Computed values

Compound & Space group & System & Functional & Remark & Result \\
\hline
TbV₂Fe₁₀ intermetallic & Immm & - & r²SCAN & - & average volume per atom 13.4 Å³/atom \\
lutetium copper oxide (Lu₃CuO₆) & P-1 & - & r2SCAN+U & - & ΔEf -3.10 eV per atom \\
PdCu₅Al₂ intermetallic & Pbam & - & r²SCAN & - & median-to-maximum ratio of the plasma frequencies along the three principal axes 0.97; solar absorption efficiency of a flat surface 25 %; visible light transmittance of a film 200 nm thick 0.00 %; plasmonic figure of merit −ε′/ε″ at 555 nm 0.62; reflectance R at λ = 555 nm 55 %; reflectance difference between polarizations at 555 nm 5 points \\
α-Ga₄GeO₈ & - & - & HSE06 & - & calculated Eg 4.19 eV \\
Nb₂PdAl₃ intermetallic & P6₃/mmc & - & r²SCAN & - & modulus of elasticity in shear 108 GPa; E-modulus 267 GPa \\
Bi₂S₃O₁₂ & C2/c & - & HSE06 & - & calculated minimum vertical gap between the valence and conduction bands 6.05 eV \\
barium zinc oxide (BaZn₂O₃) & Cmc2₁ & - & r2SCANh & - & average volume per atom 14.8 Å³/atom \\
Nd2(SO4)3 & C2/c & - & HSE06 & 4f levels left out & calculated Eg 7.27 eV \\
gold antimonide (Au₂Sb₃) & R-3m & - & r2SCAN+D4 & - & bulk elastic modulus 75 GPa \\
ordered ZnTe₀.₅S₀.₅ & Cm & - & r2SCAN+rVV10 & - & mass density 5.15 g cm⁻³; E_hull (compound itself excluded from the hull) 48 meV/atom; cohesive energy per atom 2.94 eV per atom \\
FeLaCaSbO₆ & P1 & - & r2SCAN+U, with HSE06's ε∞ & - & highest phonon frequency at Γ with the non-analytical term correction 703 cm^-1; 1/ε∞ − 1/ε_0 0.1918 \\
alpha-Al₂O₃ & - & wavelength: 193, thickness: 2000, diameter: 80, bias: 5, gap: HSE06, bands: semilocal, hole mobility: 3 & HSE06, without spin-orbit coupling & with an input set by hand & calculated energy gap of the photodiode's absorbing layer 8.10 eV \\